DFT results

SiH3N(CH3)2(ads) → N(CH3)2(ads) + SiH3(ads) on Si-terminated TiSi2(111) (C54 phase) precovered with 8.8×10¹⁴ CH3 per cm², 1.36 nm² cell / RPBE//rev-vdW-DF2 (remark: the surface itself rearranges; an adsorbed state may be short-lived; it may split as it lands; the barrier may be far too high, as the path may not begin at the reactant's lowest pose; the layer rearranges into a higher form than its reference, and a lower one may exist; may include a further rebuilding of the surface; the barrier may be far too high, as the top wasn't joined to the reactant; no saddle, as the path falls straight to the products; the reactant is unbound in this method, so this means little) / E_max(proposed path) − E(adsorbed reactant): 3.71 eV